First-principles data

formula; case; theory; remark; absorption energy of B relative to BH3(g) − 3/2 H2(g) (negative = exothermic) [eV]; E_rel with respect to B_ads [eV]
subsurface interstitial B under the Mo/Si-terminated tetragonal MoSi2(110) surface; 1.9 B atoms/nm², most stable site up to 2.15 Å deep; RPBE on rescaled rev-vdW-DF2 geometries; "the same calculation in rev-vdW-DF2 missed its lab check on pure metals; metastable, as a structure with a displaced host atom lies lower"; -0.04; 0.10